r2SCAN+rVV10 predicts that bis(ethylcyclopentadienyl)ruthenium adsorbed on Ge(100)-(2×1):H with one H per dimer atom (1.28 nm² supercell) has a shortest distance from the molecule's Ru to the surface's H of 3.03 Å.
r2SCAN+rVV10 predicts that bis(ethylcyclopentadienyl)ruthenium adsorbed on amorphous RuO2 film on Ru(0001) bearing 3.8 OH/nm² (model of the native oxide on Ru) (1.57 nm² supercell) (remark: one patch of a glass that a learned potential made) has a shortest distance from the molecule's Ru to the surface's H of 2.49 Å and a net Bader charge of the adsorbed molecule of 0.17 e.